First-principles data

According to AM05, ZnPt2In in Pmm2 (+1% biaxial strain in the (010) plane) has a DOS within ~0.2 eV of E$_F$ of 0.274 states/eV per atom, a mean Fermi velocity ⟨v$_F$⟩ of 10.24 10⁵ m/s, an E$_{strain}$ of 2.728 meV atom⁻¹ and an average in-plane stress (tensile positive) of 2.557 GPa.

At the WC level, PdSnS2 in R-3m shows a DOS within ~0.2 eV of E$_F$ of 0.589 states/eV per atom and a mean Fermi velocity ⟨v$_F$⟩ of 6.231 10⁵ m/s.

At the rev-vdW-DF2 level, Al$_2$GaP$_3$ in Immm, no. 71 shows a DOS within ~0.2 eV of E$_F$ of 0.443 states/eV per atom.

At the SCAN level, Cu$_3$CaB$_2$ in P6/mmm, no. 191 shows a DOS within ~0.2 eV of E$_F$ of 0.494 states/eV per atom.